Q: What does r²SCAN ΔSCF on r²SCAN+rVV10 geometries give for a surface Ta atom (bonded to 5 N, and to C of the adsorbate; 0.6 Å below the adsorbate-free surface's top heavy atom; one of 2 alike) beside intact adsorbed acetylacetone (enol) on bare cubic TaN(100), distorted (coverage 0.65 per nm²) (remark: its lab check passed, but had no case like this; the thin slab distorts; the surface is metastable, as it has a lower form; the slab is probably too thin, so it may be 0.4 eV off; its calibration, in a metal, may not carry over; at best metastable, as a reacted form is lower)?
A: The Fermi-referenced Ta 4f7/2 XPS binding energy calibrated to a single measured peak is 23.82 eV.

Q: What does a collision-limit estimate on ωB97M-V//PBE0-D3(BJ) give for the gas-phase reaction SnBr4 → SnBr3 + Br (remark: not checked against measurements)?
A: The common logarithm of an upper bound on the high-pressure-limit rate constant in s⁻¹ at 200 °C is -13.1, the common logarithm of an upper bound on the high-pressure-limit rate constant in s⁻¹ at 300 °C is -7.7 and the common logarithm of an upper bound on the high-pressure-limit rate constant in s⁻¹ at 400 °C is -4.0.

Task: estimate the transition-state theory on rev-vdW-DF2//r²SCAN+rVV10 result for RuO4 adsorbed on a full inhibitor layer of benzotriazole (bound by benzotriazole + OH* → C6H4N3* + H2O; 2.1 per nm²), less one molecule per cell, on a-SiO2 (4.1 OH/nm²) (1.45 nm² cell) (remark: not checked against measurements; one patch of a glass that a learned potential made; the reference layer relaxed to a lower form; the slab has a lower form; with estimated vibrations).
Answer: molecular desorption activation energy from the local Arrhenius slope at 250 °C 0.28 eV, log10 k_des (k_des in s⁻¹) for desorption of the intact molecule at 150 °C 12.1 and log10 k_des (k_des in s⁻¹) for desorption of the intact molecule at 250 °C 12.8

Task: estimate the DFT-PBEsol result for tetragonal (P42/nmc) ZrO2 with Gd on 6.25% of the cation sites and compensating vacancies on 1.56% of the O sites (clamped to the polar phase's (111) plane at +3% biaxial strain, in its own lowest orientation, one quasi-random Zr30Gd2O63 cell) (remark: the same calculation in r2SCAN+rVV10 missed its lab check; the tetragonal cell is distorted, and is tetragonal only on average).
Answer: direction-averaged clamped-strain static permittivity 45.7, strain-clamped static relative permittivity normal to the film, c axis at about 55° to the normal 27.5, lowest eigenvalue of the clamped static dielectric tensor 22.1, intermediate principal static κ at fixed strain 39.3 and maximum principal value of the clamped static dielectric tensor (constant strain) 75.8

Task: estimate the scalar-relativistic PBE0 result for the tin–cesium neutral-atom pair in isolation (lowest electronic state found, head-on collision, by centre-of-mass energy) (remark: not checked against measurements).
Answer: r_min at 1000 eV 0.743 Å and r_min at 3000 eV 0.534 Å

Task: estimate the HSE06 at r²SCAN's lattice result for a C_Si-P_Si pair in beta-silicon nitride (space group P6_3/m, no. 176) (charge 0, C1 symmetry, local vibrational mode: the 3rd highest of 4, mostly of atoms other than the defect's P and C, in a phonon gap) (remark: its lab check passed, but had no case like this).
Answer: harmonic vibrational frequency 821 cm^-1

Task: estimate the r²SCAN with half a core hole result for an O atom (neighbours In at 2.06 Å (which has 6 O), In at 2.08 Å (6 O), In at 2.11 Å (6 O)) in amorphous In-Ga-Zn oxide (In:Ga:Zn = 4:1:1) (defect-free, quenched sample 3, 1 eV broadening, energy scale calibrated to ZnO's measured peak) (remark: not checked against measurements; a learned potential made the glass).
Answer: O K-edge XAS peak cross-section (1st of 2 peaks) 0.76 Mb and O K-edge absorption cross section at the 2nd of 2 peaks 1.13 Mb

Q: What does r²SCAN+rVV10//rev-vdW-DF2 give for scission of surface-bound CH3NCH into surface-bound CH3N and CH on the Al termination of θ-CuAl2(001) (remark: the same calculation in rev-vdW-DF2 missed its lab check)?
A: The transition-state energy relative to the adsorbed reactant is 1.19 eV.

Q: What does rev-vdW-DF2 give for solid Al(C8H13O3)3 (C8H13O3 has SMILES CC([O-])=CC(=O)OC(C)(C)C) (molecular crystal, space group P21/c, 4 formula units per primitive cell) (remark: this method missed its lab check on differences between like compounds; the volume may be wrong, to judge by measurements; this functional's sublimation energies depend on the pseudopotentials)?
A: The magnitude of the static lattice energy (vibrations neglected) is 160.2 kJ/mol, the enthalpy of sublimation at 298 K, estimated as the static sublimation energy minus 2RT is 155.3 kJ/mol, the negative of the intermolecular contribution to the lattice energy (−U_inter) is 173.3 kJ/mol and the ΔE_relax (isolated molecule, crystal geometry → optimized geometry) is -13.0 kJ/mol.

Q: What does r²SCAN-D4/SMD//B3LYP-D4 give for the cleavage of the Zr–O bond of the zirconium silicate cluster model Zr(OH)3-OSi(OH)3 by HF2⁻ in water (3 further explicit waters, etchant at 1 mol/L, a path on which the metal first binds the new group) (remark: this method missed its lab check; includes the metal's uptake of water; the metal may hold too few waters; forms with a further bridge, which can be much lower, were left out)?
A: The free energy of the pre-reaction complex with respect to the isolated reactants at 25 °C is -55.3 kJ/mol, the Gibbs free energy change at 25 °C from the separated reactants to transition state 1 (Zr-F bond-forming step) is -27.3 kJ/mol, the ΔG(INT1) at 25 °C relative to separated reactants (scissile bond intact, incoming non-water ligand coordinated to the metal) is -90.8 kJ/mol, the Gibbs free energy of TS2 (Zr–F bond formation) relative to the separated reactants at 25 °C is -54.3 kJ/mol, the Gibbs energy of the 2nd intermediate with respect to the infinitely separated reactants at 25 °C (bond retained, new group other than water coordinated to the metal) is -113.1 kJ/mol and the ΔG(TS3, 2 H transfers) vs. separated reactants at 25 °C is -80.5 kJ/mol.

Q: What does r²SCAN+rVV10 give for monoclinic (P21/c) HfO2 with In on 6.25% of the cation sites and compensating vacancies on 1.56% of the O sites (clamped to the polar phase's (001) plane at 0% biaxial strain, in its own lowest orientation, one quasi-random Hf30In2O63 cell) (remark: not checked against measurements)?
A: The short lattice constant of the pseudocubic cell is 5.028 Å, the intermediate edge length of the pseudocubic cell is 5.232 Å and the length of the longest pseudocubic cell edge is 5.259 Å.

Task: estimate the r²SCAN-D4//ωB97X-D3(BJ) result for the gas-phase dissociative ionization e⁻ + HfCl2(NEt2) → HfCl2⁺ + NEt2 + 2 e⁻ (remark: not checked against measurements).
Answer: thermochemical reaction threshold ΔE(0 K) 11.47 eV

Q: What does LAK give for LaPdSb (space group P6_3/mmc, no. 194) (r2SCAN structure) (remark: without dispersion, so weakly bound layers or chains may lie too far apart)?
A: The average Fermi velocity is 3.88 ×10⁵ m/s.

Task: estimate the CCSD(T)//ωB97X-D3(BJ) result for dissociative electron attachment to gas-phase IrO2Br yielding Br⁻ and IrO2 (remark: not checked against measurements; some of this molecule's thresholds have a large triples correction).
Answer: thermochemical reaction threshold ΔE(0 K) -0.27 eV

Q: What does r²SCAN+rVV10 give for one Kr atom in borophosphosilicate glass (BPSG) with 3 B and 2 P atoms per 14 Si atoms (Si28B6P4O75 cell) (at one cell's bottleneck, in a ring of 7 Si, 1 B and 8 O atoms, centred 1.66 Å from the nearest atom of the undisturbed glass, closest contact Kr to B 2.58 Å) (remark: not checked against measurements; the glass is a bond-switching model)?
A: The permeation activation energy EP (maximum along the most favorable pathway through the glass, measured from the free gas) is 2.32 eV, the migration energy Em (deepest site to the peak of the lowest-barrier path across the glass) is 2.59 eV and the zero-point vibrational energy correction to the permeation barrier height is 0.02 eV.

Task: estimate the DFT-r2SCAN result for O at an interstitial site in a-InGaZnO4 (at a site where it rests at charge 0 as a peroxide ion, with O bonded to In at 2.16 Å, In at 2.40 Å, and O bonded to Ga at 1.86 Å, In at 2.24 Å) (remark: a learned potential made the glass; not checked against measurements, and a related check on crystals missed; a single hole may be bound too weakly; one site in one model).
Answer: double acceptor level (-/2-) below Ec 0.88 eV and double acceptor level (-/2-) above Ev 0.38 eV

Q: What does r²SCAN + Boltzmann transport give for fluorite AuAl2(110) with a flat, clean surface (primitive surface cell) (remark: this method missed its lab check on pure metals; the bare face reconstructs in a wider cell)?
A: The 1 - p (0 for a specular surface) is 0.237, the current-direction-averaged slope of film resistivity versus inverse thickness per surface, thick-film limit is 4.21 μΩ cm nm, the surface-scattering contribution to the resistivity–thickness product per surface, thick-film limit, current along [1-10] is 2.77 μΩ cm nm, the surface-scattering contribution to the resistivity–thickness product per surface, thick-film limit, current along [001] is 5.65 μΩ cm nm, the unrelaxed 1 − p, with p the Fuchs specularity parameter (0 for specular reflection) is 0.221 and the dρ/d(1/t) per surface in the thick-film limit for specularity parameter p = 0 is 17.76 μΩ cm nm.

Task: estimate the HISS result for interstitial hydrogen near the interface between amorphous Al2O3 and the underlying amorphous InGaZn4O7 (3.9 Å into the amorphous Al2O3 from interface 1, bonded to 1 O at charge +1, bonded to 2 Al at charge -1, Fermi level at the VBM of amorphous InGaZn4O7, against H2 molecules) (remark: one site in one model; not checked against measurements).
Answer: E_f (q = +1) -3.63 eV, E_f (q = 0) 2.68 eV and E_f (q = -1) 4.95 eV

Task: estimate the HSE06 + transition-state theory with a kT/h prefactor result for a Ga dangling bond (backed by two As and one O) near the interface of Al2O3 on cation-terminated In0.5Ga0.5As(001) (0.5 Å into the In0.5Ga0.5As from interface 2, the lower cation-terminated (001) face of In0.5Ga0.5As against Al2O3, total charge 0, reaction: Ga-H → bare Ga + H in a nearby bond) (remark: one path at one site in one model; the bonds that change differ from those named; not checked against measurements).
Answer: lg(kf/s⁻¹), ZPE-corrected, at 125 °C -1.0 and lg(kf/s⁻¹), ZPE-corrected, at 400 °C 4.9

Q: What does DFT-r2SCAN give for an O vacancy holding one H in amorphous Ga2O3 (charge +1, with H bonded to Ga at 1.56 Å, and 2.75 Å from the nearest O) (remark: a learned potential made the glass; this method's wavenumbers just missed their lab check)?
A: The maximum harmonic vibrational wavenumber of H is 1862 cm^-1 and the net atomic charge of H from Bader analysis is -0.41 e.

Q: What does rev-vdW-DF2 give for SiCl2 on Co/Si-terminated CoSi(100) (remark: this method missed its lab check on binding energies)?
A: The ΔG of adsorption at 200 °C and a pressure of 10 Pa, harmonic adsorbate model is -1.10 eV, the ΔG of adsorption at 300 °C and a pressure of 10 Pa, harmonic adsorbate model is -0.84 eV and the ΔG of adsorption at 400 °C and a pressure of 10 Pa, harmonic adsorbate model is -0.58 eV.

Q: What does RPBE ΔSCF on r²SCAN+rVV10 geometries give for a Si atom (in Br2Si; bonded to 2 Br, and to O and Ru of the surface) of reacted SiBr4 (split into Br2Si (on O and Ru) and 2 × Br (on Ru)) on Ru(0001) surface with a 1/4 ML p(2×2) oxygen adlayer in hcp hollow sites (coverage 0.99 per nm²) (remark: its lab check passed, but had no case like this; other products may be lower)?
A: The Fermi-referenced Si 2p3/2 XPS binding energy calibrated to a single measured peak is 100.42 eV.

Task: estimate the r²SCAN-D4//ωB97X-D3(BJ) result for the removal of one hydrogen atom from an isolated GaH2(NiPr2) molecule to leave GaH(NiPr2) (remark: not checked against measurements).
Answer: D_0 3.34 eV

Q: What does DFT (LDA) give for anatase-type TiO2 containing 1 interstitial H and 1 Ti-site Y for every 16 formula units (lowest arrangement found, stress-free, space group Pm, the ideal anatase cell's axes a ≤ b) (remark: the same calculation in PBEsol on the r2SCAN+rVV10 structure missed its lab check; its symmetry isn't settled)?
A: The high-frequency dielectric constant along a is 6.43, the ε∞ along b is 6.60 and the optical permittivity ε∞ along c is 5.98.

Q: What does HISS give for the W_i defect in 4H-silicon carbide (net spin 1 μB at charge +1 and 0 μB at charge 0) (remark: such barriers missed their lab check, and real ones can be far lower)?
A: The classical barrier for electron capture at charge state +1 (configuration-coordinate diagram) is 0.73 eV, the Marcus barrier for electron capture in charge state +1 is 0.35 eV and the Marcus hole-capture barrier, q = 0 is 2.05 eV.

Q: What does DFT-r2SCAN give for a Zn atom (neighbours O at 1.99, 2.04, 2.08, 2.10 and 2.11 Å; H at 1.85 Å; nearest metal Ga at 2.98 Å; 1.85 Å from the defect) at interstitial H (charge 0; as H on metal; nearest metals Zn at 1.9 Å, Zn at 1.9 Å, In at 2.8 Å, In at 3.0 Å and Ga at 3.2 Å) in a-InGaZnO (In:Ga:Zn = 2:3:1) (remark: a learned potential made the glass; this form is never the stable one in HSE06)?
A: The Ns↑ − Ns↓ in the atom's PAW sphere is -0.009 electrons, the p-projected spin density integrated over the atomic PAW sphere is -0.003 electrons and the local d spin magnetization in the PAW sphere is 0.077 electrons.

Q: What does r²SCAN+rVV10 give for the etch step (*Ge)2(*GeH)GeH + H2O(g) + H2O(g) → (*Ge)(*GeH)GeH(OH) + *GeH + H2O(g) (H2O breaking the Ge-Ge back bond, with a second H2O as the proton's relay) on Ge(100)-(2×1), with one H on each dimer atom (1.28 nm² cell) (remark: not checked against measurements)?
A: The pre-reaction coadsorption energy of the two molecules (negative values indicate binding) is -0.68 eV, the reaction energy ΔEr (free reactants → free products) is 0.71 eV, the reaction energy from separated reactants to adsorbed products is 0.28 eV and the desorption energy of the gas-phase product is 0.43 eV.

Q: What does r²SCAN+rVV10 give for Re adatom on free-standing graphene with a divacancy (at the transition state for passing through)?
A: The out-of-plane distance from the centre plane of the sheet is 0.08 Å, the atoms-in-molecules (AIM) charge on Re is 1.38 e, the Hirshfeld moment on Re is 0.97 μ_B, the N↑ − N↓ is 1 μ_B, the distance of closest approach between Re and C atoms is 1.89 Å and the structural deformation energy of the sheet is 3.18 eV.

Task: estimate the transition-state theory on optB88-vdW//r²SCAN+rVV10 result for the reaction O-H* + Mo(NtBu)2(NMe2)2 → O-Mo(NtBu)2(NMe2)* + HNMe2 (Mo(NtBu)2(NMe2)2 = bis(tert-butylimido)bis(dimethylamido)molybdenum) at a full inhibitor layer of bis(dimethylamino)dimethylsilane (bound by SiMe2(NMe2)2 + H* → SiC4H12N* + C2H7N; 1.8 per nm²) on amorphous Al2O3 with 7.2 OH per nm² (1.11 nm² cell, gas at 10 Pa) (remark: not checked against measurements; an unconfirmed saddle; one patch of a glass that a learned potential made; the slab has a lower form; with estimated vibrations).
Answer: log10(k_rev/s⁻¹) at 250 °C 9.6 and log10 of the reaction probability at 250 °C -13.3

Task: estimate the HSE06 on r²SCAN geometries result for an O atom (bonded to 3 In and 1 Ga; 2.66 Å from the defect) at interstitial H (charge +1; as a hydroxyl; nearest metals Ga at 2.4 Å, In at 2.7 Å, Ga at 2.8 Å, In at 2.9 Å and In at 3.1 Å) in amorphous In-Ga oxide (In:Ga = 1:1) (remark: such values missed their lab check; a learned potential made the glass; includes a lasting rearrangement of the glass).
Answer: C_Q (e²qQ/h) of ¹⁷O 1.77 MHz

Q: What does r²SCAN+rVV10 give for the etch step (*Si)2GeCl2 + Cl(g) → (*Si)GeCl3 + *Si• (Cl• breaking the Ge-Si back bond, from the Ge side; once the site has reacted with 1 Cl2) on 2×1-reconstructed Si0.5Ge0.5(100) surface, one Cl per dimer atom (at a site where one Ge atom starts bonded to Cl at 2.14, Cl at 2.24, Si at 2.37, Si at 2.46 Å, 1.22 nm² cell) (remark: includes the strain of a crowded layer; one random arrangement of the alloy; the path was followed in a higher electronic state)?
A: The d(Ge–Cl) of the new bond in the product is 2.16 Å.

Q: What does PBEsol on rescaled r²SCAN geometries give for F at a vacancy trap on the Al sublattice of PtAl2 (platinum dialuminide) (space group Fm-3m, no. 225) (F next to 2 Al, one Pt atom moved from its own site to a site of Al, including the vacancy's formation, F taken from HF with release of H2, removed Al referred to the pure element) (remark: not checked against measurements)?
A: The solution energy without ZPE correction is 2.62 eV and the solution energy E_sol with r²SCAN ZPE is 2.56 eV.